Simulation summary

Compound & Space group & expt. & Functional & Energy of formation [eV per atom] \\
\hline
Ca3Sb2 & P312 & Ca3Sb2 (hexagonal, P-3m1): formation enthalpy = -728 kJ/mol (298 K) & HSE06 & -1.11 \\